Simulation summary

N on O's site in amorphous In-Zn oxide (In:Zn = 1:2), at an O site originally bonded to Zn at 1.88 Å, In at 2.03 Å, In at 2.05 Å, Fermi level at the conduction band minimum, against ½N2 and ½O2 by r2SCAN meta-GGA (remark: a learned potential made the glass; not checked against measurements, and a related check on crystals missed; one site in one model) → formation energy at charge +1 5.27 eV, formation energy at charge -1 4.07 eV